## amorphous Ga-Zn oxide (Ga:Zn = 5:1), Ga atom (bonded to 5 O; 3.57 Å from the defect) at an O vacancy holding one H (charge -1; as H on metal; the missing O was bonded to 2 Ga and 1 Zn; nearest metals Ga at 1.6 Å, Ga at 1.6 Å, Zn at 2.3 Å, Ga at 2.9 Å and Ga at 3.1 Å)
r2SCAN results
remark: not checked against measurements; a learned potential made the glass; metals trap two of the electrons; without the cell's charged background, about 0.2 eV higher per unit of positive charge; with the core hole its sign may differ
initial-state chemical shift of the Ga 1s binding energy from its mean in the defect-free film: -0.29 eV
initial-state ΔBE(Ga 1s) vs. the same atom without the defect: -0.11 eV

## amorphous In-Ga-Zn oxide (In:Ga:Zn = 2:1:2), Ga atom (bonded to 5 O; 3.70 Å from the defect) at interstitial H (charge -1; as H on metal; nearest metals In at 1.8 Å, Zn at 1.9 Å, Ga at 2.7 Å, Zn at 2.8 Å and In at 3.6 Å)
r2SCAN results
remark: not checked against measurements; a learned potential made the glass; usually not the lowest form at this charge; includes a lasting rearrangement of the glass; without the cell's charged background, about 0.2 eV higher per unit of positive charge; with the core hole its sign may differ
initial-state chemical shift of the Ga 1s binding energy from its mean in the defect-free film: -0.10 eV
initial-state ΔBE(Ga 1s) vs. the same atom without the defect: 0.05 eV

## amorphous Ga-Zn oxide (Ga:Zn = 2:1), Ga atom (bonded to 4 O; 3.70 Å from the defect) at an O vacancy holding one H (charge +1; as H on metal; the missing O was bonded to 2 Ga and 2 Zn; nearest metals Ga at 2.2 Å, Zn at 2.4 Å, Ga at 2.4 Å, Zn at 2.6 Å and Ga at 3.5 Å)
r2SCAN results
remark: not checked against measurements; a learned potential made the glass; without the cell's charged background, about 0.2 eV higher per unit of positive charge; with the core hole its sign may differ
initial-state chemical shift of the Ga 1s binding energy from its mean in the defect-free film: -0.06 eV
initial-state ΔBE(Ga 1s) vs. the same atom without the defect: 0.09 eV

## amorphous In-Ga oxide (In:Ga = 1:5), Ga atom (bonded to 4 O; 3.56 Å from the defect) at an O vacancy holding one H (charge -1; as H on metal; the missing O was bonded to 1 In and 2 Ga; nearest metals Ga at 1.8 Å, In at 2.1 Å, Ga at 2.1 Å, Ga at 3.4 Å and Ga at 3.6 Å)
r2SCAN results
remark: not checked against measurements; a learned potential made the glass; metals trap two of the electrons, and in HSE06 such forms are almost never as stable as charge +1; without the cell's charged background, about 0.2 eV higher per unit of positive charge; with the core hole its sign may differ
initial-state chemical shift of the Ga 1s binding energy from its mean in the defect-free film: 0.28 eV
initial-state ΔBE(Ga 1s) vs. the same atom without the defect: 0.32 eV